According to r2SCAN+rVV10, a nonpolar o-phase (Pbcn) ZrO2 (001) film with 6 layers of metal ions and vacuum on both sides (H2O adsorbed on both surfaces at 1 per 28 Å² each, indexed to lattice parameters 5.0, 5.6 and 5.2 Å) (remark: not checked against measurements; the Pbcn crystal isn't quite a minimum; it may have no barrier to the lower form; only metastable) has a surface stress along the cell's 5.03 Å edge (positive if tensile) of 0.16 N/m, a surface stress perpendicular to the cell's 5.03 Å edge (positive if tensile) of 4.15 N/m and a magnitude of the shear surface stress along the cell's 5.03 Å edge of 0.76 N/m.